rev-vdW-DF2 gives the transition state for diffusion of F into the Sc-terminated ScSi(010) surface (axes c < a < b, the most weakly bound atom of an adsorbed layer of 5.2 F atoms/nm² (3 per cell), with the others left on the surface, between its most stable site up to 2.15 Å deep and that 2.15 to 4.3 Å deep) a lower frequency of the two F modes orthogonal to the reaction coordinate in a rigid host of 257 1/cm and a higher of the two F vibrational frequencies perpendicular to the path (host atoms fixed) of 387 1/cm. rev-vdW-DF2 predicts that atomic fluorine incorporated interstitially just below the Si-terminated (011) facet of PtSi (lattice parameters ordered b < a < c, 1.3 atoms nm⁻² F, minimum-energy site at most 2.37 Å deep) has a lowest of the three F normal-mode frequencies in a rigid host of 141 1/cm, a vibrational wavenumber of F in the frozen host (intermediate mode of three) of 251 1/cm and a highest of the three vibrational frequencies of F (host atoms fixed) of 508 1/cm. r2SCAN meta-GGA predicts that one additional F atom incorporated in an amorphous Ti42C17N41 matrix (in one cell, at the highest saddle of the easiest endless path, with nearby atoms Ti 2.05, Ti 2.13, Ti 2.28, Ti 2.36 Å away) (remark: a learned potential made the glass; no mode is imaginary here, as the unstable one also moves the host) has a lowest of the three normal-mode frequencies of fluorine in a rigid host of 163 1/cm, a frequency of the second-lowest of the three fluorine vibrational modes with the host held fixed of 395 1/cm and a highest of the three F vibrational frequencies with host atoms fixed of 423 1/cm.